| crystal | system | functional | remark | result |
|---|---|---|---|---|
| H$_{2}$ interstitial in amorphous In-Ga oxide with a cation ratio of In:Ga = 1:2 | E$_{F}$ at the CBM, relative to H$_{2}$ gas | r2SCAN | a learned potential made the glass; not checked against measurements | standard deviation over sites beside voids of the formation energy (charge 0, where H2 stays whole) 0.11 eV |
| an extra Na atom in amorphous GeO2 | charge +1, mean over cells | r2SCAN | a learned potential made the glass | Bader charge of Na (at the start of migration) 0.91 e; net spin moment (at the start of migration) 0 μB; distance from Na to its nearest atom (at the start of migration) 2.33 Å; strain energy of the glass (at the start of migration) 0.43 eV |
| monoclinic hafnia | C$_{\mathrm{O}}$–Si$_{\mathrm{Hf}}$, lowest-energy configuration for each charge state | DD-r²SCAN | not checked against measurements | lowest principal value of the elastic dipole (positive if it expands the crystal) (charge +2, Fermi level at the valence band top) -10.4 eV; middle principal value of the elastic dipole (positive if it expands the crystal) (charge +2, Fermi level at the valence band top) -4.3 eV; highest principal value of the elastic dipole (positive if it expands the crystal) (charge +2, Fermi level at the valence band top) 4.6 eV |
| HfO$_{2}$:Ba (3.12 cat%) in the monoclinic P21/c phase with compensating V_O on 1.56% of sites | lattice-matched to the polar phase's (001) plane under +2% biaxial strain, own minimum-energy orientation, cation disorder from a single Hf$_{31}$BaO$_{63}$ SQS | r²SCAN+rVV10 | not checked against measurements | shortest edge of the pseudocubic cell 5.119 Å; middle edge of the pseudocubic cell 5.126 Å; longest edge of the pseudocubic cell 5.358 Å |
| (101) surface of α-cristobalite SiO$_{2}$ with a single-silanol density of 4.9 nm⁻² | Ga atom (bonded to 3 N, and to O of the surface) of intact adsorbed Ga(NMe2)3, surface concentration Γ = 0.61 nm⁻² | r²SCAN ΔSCF on r²SCAN+rVV10 geometries | its lab check passed, but had no case like this; its calibration, in a metal, may not carry over; at best metastable, as a reacted form is lower | core-level Ga 2p3/2 binding energy (from the vacuum level of the adsorbate-free surface, calibrated to one measured line) 1123.19 eV |
| antipolar orthorhombic (Pbca) Hf0.5Zr0.5O2 with Ti on 6.25% of the cation sites | clamped to the polar phase's (001) plane at +2% biaxial strain, in its own lowest orientation, one quasi-random Hf15Zr15Ti2O64 cell | PBEsol | not checked against measurements | energy relative to the polar Pca21 film -12.4 meV per formula unit |
| bare Ru(0001) | C atom (in C4H10AlO; bonded to 3 H and C; one of 2 alike) of reacted AlMe2(OiPr) (split into C4H10AlO (on Ru) and CH3 (on Ru)), coverage 0.99 per nm² | r²SCAN ΔSCF on r²SCAN+rVV10 geometries | not checked against measurements; other products may be lower | initial-state part of the C 1s shift (relative to C bonded to 3 H and C in gaseous AlMe2(OiPr), after adding the adsorbate-free surface's work function) 1.35 eV |
| a-InGaZnO (In:Ga:Zn = 4:2:3) | Zn atom (bonded to 4 O; 3.95 Å from the defect) at an O vacancy holding two H (charge 0; as two H on metals; the missing O was bonded to 2 In and 2 Ga; nearest metals Ga at 1.7 Å, Ga at 2.2 Å, In at 2.4 Å, In at 2.4 Å and Zn at 3.6 Å) | r2SCAN | not checked against measurements; a learned potential made the glass; with the core hole its sign may differ | initial-state Zn 1s binding-energy shift (relative to its element's mean in the defect-free film) -0.16 eV; initial-state Zn 1s binding-energy shift (relative to the same atom without the defect) 0.02 eV |